{"formula": "triclinic Ta₂O₅ (tantalum oxide)", "sg": "No. 2", "xc": "r2SCAN+D3(BJ)", "effective mass of electrons [m0]": 1.24}
{"formula": "CaP4", "sg": "P21/c", "xc": "PBEsol", "remark": "doubtful: the gap is so narrow that the bands may be inverted", "effective mass of electrons [m0]": 0.73}
{"formula": "monoclinic Ge₄Se₃Te", "sg": "No. 6", "xc": "HLE17", "effective mass of electrons [m0]": 0.31}
{"formula": "tetragonal Rb₂CsNbO₄ (rubidium cesium niobium oxide)", "sg": "No. 121", "case": "strained +4.5% in shear between [001] and [100]", "xc": "PBEsol", "effective mass of electrons [m0]": 0.52}